Calculated properties

formula & symmetry & case & theory & remark & theoretical band gap Eg [eV] \\
\hline
sodium terbium oxide NaTbO2 & C2/m & P2/m chemical order, 50% hetero-pairs & PBEsol & - & 0.19 \\
Sn2SeTe & - & nanosheet & HSE12 & - & 0.79 \\
Ta-Hg compound TaHg5 & P4/mmm & - & LDA & - & 0.00 \\
Sc-Co-Ag compound Sc3CoAg2 & Cmmm & (001) in-plane biaxial strain of +2.4%, no out-of-plane cell relaxation & LDA & - & 0.00 \\
ZrGe3 & Cmcm & - & HSE06 & - & 0.00 \\
niobium vanadium oxide NbVO5 & P4/nmm & [001] axis strained by +2%, remaining dimensions unchanged & GW (G₀W₀@r²SCAN) & - & 3.26 \\
K2TlBr3 & Immm & - & RS-DDH & - & 5.51 \\
DyPtPb & F-43m & - & PBEsol & not the ground state & 0.00 \\